{"formula": "FeCu2Sn4", "sg": "I4/mmm", "xc": "optB86b-vdW", "remark": "doubtful: it includes the strain energy of another functional's geometry", "formation enthalpy [eV atom⁻¹]": 0.2}
{"formula": "NiAs-type ScTe", "case": "+1.5% uniaxial strain along [11-20]", "xc": "r2SCAN", "volume [Å3/atom]": 26}
{"formula": "LiGeP", "sg": "R3m", "xc": "BEEF-vdW", "remark": "without LO-TO splitting", "ω_max(Γ) [cm⁻¹]": 528}
{"formula": "Nb2W", "sg": "C2/m", "xc": "HSE06", "calculated electronic band gap [eV]": 0.0}